DFT results

[r²SCAN] Co4NiTi (F-43m) (remark: doubtful): mean density of states in a window of roughly ±0.4 eV centred on E_F = 1.072 states/eV per atom, DOS spin polarization near E_F = -61.80 %, largest on-site spin moment = 1.802 Bohr magnetons